Computed values

Compound  Space group  Method  Bulk modulus [GPa]  expt.
Ti2VCN2  I4mm  PET-OMat-S (machine-learned potential)  270  -
VTiC  R3m, rhombohedral  GGA-PBEsol  183  -
4H diamond (C)  -  PET-OMAD-S (machine-learned potential)  426  C (diamond, Fd-3m): bulk modulus = 444 GPa (298 K, isothermal, Reuss, from equation of state)
TaSi2C3  I-4m2  PET-OMAD-S (machine-learned potential)  207  -